Within DFT-r2SCAN, vanadium (V, which isn't a vacancy) on Zn's site in wurtzite ZnO [P63mc] (charge +3, atom: Zn with 4 O at 1.92 to 2.23 Å, 3.3 Å from the defect) is found to have a net Bader charge on Zn in the ground state of 1.28 e and a defect-induced change in the Bader charge on zinc of 0.01 e.
A surface Zn atom (bonded to 4 O; 1.6 Å below the adsorbate-free surface's top heavy atom) beside the adsorbed product of the step Ta(NMe2)5 → Ta(NMe2)4* + NMe2* on clean amorphous InGaZnO₄ (coverage 0.86 per nm²) was studied in r²SCAN on r²SCAN+rVV10 geometries (remark: one small patch, and a learned potential made the glass; the product may have lower forms), where its Zn Bader charge (ground state) equals 1.32 e and its Bader atomic charge q(Zn) in the core-hole final state, hole charge counted equals 1.91 e.